DFT results

| Crystal | Space group | Method | Result |
|---|---|---|---|
| monoclinic copper tin bromide Cu2SnBr6 | P21/c | HSE06 | calculated Eg^dir 1.29 eV |
| tetragonal cobalt oxide CoO2 | I4/m | HSE06 | calculated Eg^dir 2.00 eV; volumetric mass density 4.88 g cm⁻³; energy above the lowest-energy combination of other phases 292 meV/atom |
| orthorhombic Cr2SiO4 | Fddd | HSE06 | calculated Eg^dir 3.98 eV; volumetric mass density 4.17 g cm⁻³; energy above the lowest-energy combination of other phases 49 meV/atom |
| MgSO4 | Cmcm | HSE06 | calculated Eg^dir 7.93 eV |
| Ca2La2MgTi3O12 | P1 | HSE06 | calculated Eg^dir 3.97 eV; calculated band gap including spin-orbit coupling 3.95 eV; volumetric mass density 5.10 g cm⁻³; energy above the lowest-energy combination of other phases 14 meV/atom |
| corundum-type Mg4Nb2O9 | - | HSE06 | calculated Eg^dir 5.38 eV; calculated band gap including spin-orbit coupling 5.36 eV; volumetric mass density 4.41 g cm⁻³; energy above the lowest-energy combination of other phases -21 meV/atom |
| monoclinic magnesium zinc selenide MgZn2Se3 | Cc | HSE06 | calculated Eg^dir 2.84 eV; calculated band gap including spin-orbit coupling 2.71 eV |
| Zr3SnO8 | P-43m | HSE06 | calculated Eg^dir 5.83 eV; calculated band gap including spin-orbit coupling 5.77 eV |